Simulation summary

## Zr₆CuSe₂ (space group P6̄2m)
r2SCAN results
average Bader volume of Zr: 18.2 Å3
average Bader volume of Cu: 19.4 Å3
average Bader volume of Se: 24.3 Å3

## Ni₁₂GeSi₃ (space group P4/mmm)
r2SCAN results
average Bader volume of Ni: 10.4 Å3
average Bader volume of Ge: 12.2 Å3
average Bader volume of Si: 10.7 Å3

## Cs₂La₂ZrSe₆ (space group C2/m)
r2SCAN+rVV10 results
average Bader volume of Cs: 39.1 Å3
average Bader volume of La: 22.2 Å3
average Bader volume of Zr: 13.8 Å3
average Bader volume of Se: 39.2 Å3

## Fe2MnAl (space group F-43m)
r2SCAN results
average Bader volume of Fe: 13.9 Å3
average Bader volume of Mn: 13.7 Å3
average Bader volume of Al: 8.8 Å3

## NbMoSi (space group P-62m)
r2SCAN results
average Bader volume of Nb: 14.1 Å3
average Bader volume of Mo: 16.3 Å3
average Bader volume of Si: 15.7 Å3

## FeTaO₄ (space group P2/c)
r2SCAN+U results
average Bader volume of Fe: 7.6 Å3
average Bader volume of Ta: 9.1 Å3
average Bader volume of O: 12.2 Å3

## Ti₃Ni₇ (space group C2/m)
r2SCAN results
average Bader volume of Ti: 9.1 Å3
average Bader volume of Ni: 12.9 Å3

## YGaO₃ (space group C2/c)
r2SCAN results
average Bader volume of Y: 12.5 Å3
average Bader volume of Ga: 9.0 Å3
average Bader volume of O: 15.0 Å3

## Cu₄CoBr₆F (space group Cm)
r2SCAN+U results
average Bader volume of Cu: 14.7 Å3
average Bader volume of Co: 11.6 Å3
average Bader volume of Br: 32.1 Å3
average Bader volume of F: 13.0 Å3

## Y₂RuZn₁₆ (space group R3m)
r2SCAN results
average Bader volume of Y: 16.4 Å3
average Bader volume of Ru: 18.6 Å3
average Bader volume of Zn: 15.1 Å3

## Fe2Pt (space group Immm)
r2SCAN results
average Bader volume of Fe: 10.9 Å3
average Bader volume of Pt: 18.4 Å3

## NiRh₆Al₅ (space group Cmmm)
r2SCAN results
average Bader volume of Ni: 10.5 Å3
average Bader volume of Rh: 20.2 Å3
average Bader volume of Al: 5.0 Å3

## Hf₃NiSb₇ (space group Pnma)
r2SCAN results
average Bader volume of Hf: 15.4 Å3
average Bader volume of Ni: 14.2 Å3
average Bader volume of Sb: 26.8 Å3

## Y₂CoAgC (space group P4/mmm)
r2SCAN results
average Bader volume of Y: 15.6 Å3
average Bader volume of Co: 17.6 Å3
average Bader volume of Ag: 28.9 Å3
average Bader volume of C: 13.9 Å3

## Rb₂PbThSe₄ (space group P2/m)
r2SCAN+rVV10 results
average Bader volume of Rb: 29.0 Å3
average Bader volume of Pb: 26.4 Å3
average Bader volume of Th: 22.6 Å3
average Bader volume of Se: 39.2 Å3

## Nb(S₂)(P₂S₆) (space group Cmce)
r2SCAN+rVV10 results
average Bader volume of Nb: 12.1 Å3
average Bader volume of P: 10.2 Å3
average Bader volume of S: 28.0 Å3

## MnWO₄ (space group C2/c)
r2SCAN+U+rVV10 results
average Bader volume of Mn: 9.9 Å3
average Bader volume of W: 9.0 Å3
average Bader volume of O: 12.4 Å3

## YMgRh₄Al₂ (space group P4/mmm)
r2SCAN results
average Bader volume of Y: 12.3 Å3
average Bader volume of Mg: 5.0 Å3
average Bader volume of Rh: 22.1 Å3
average Bader volume of Al: 7.9 Å3

## La₆Ru₂RhAu (space group R3)
r2SCAN results
average Bader volume of La: 28.5 Å3
average Bader volume of Ru: 32.4 Å3
average Bader volume of Rh: 31.3 Å3
average Bader volume of Au: 35.2 Å3

## CaZn₁₀Al₂ (space group Fmmm)
r2SCAN results
average Bader volume of Ca: 13.8 Å3
average Bader volume of Zn: 16.5 Å3
average Bader volume of Al: 12.8 Å3

## Cs₂K₃TlF₆ (space group C2/m)
r2SCAN results
average Bader volume of Cs: 33.4 Å3
average Bader volume of K: 20.0 Å3
average Bader volume of Tl: 29.9 Å3
average Bader volume of F: 17.7 Å3

## CuMg₃₀MnO₃₂ (space group P4/mmm)
r2SCAN+U results
average Bader volume of Cu: 9.0 Å3
average Bader volume of Mg: 4.5 Å3
average Bader volume of Mn: 8.8 Å3
average Bader volume of O: 14.0 Å3

## Sc₂Zn₃Sn (space group Fmmm)
r2SCAN results
average Bader volume of Sc: 12.4 Å3
average Bader volume of Zn: 19.2 Å3
average Bader volume of Sn: 28.5 Å3

## Ca₂CuAu₃Ge₄ (space group P4̄m2)
r2SCAN results
average Bader volume of Ca: 14.2 Å3
average Bader volume of Cu: 15.5 Å3
average Bader volume of Au: 25.6 Å3
average Bader volume of Ge: 19.2 Å3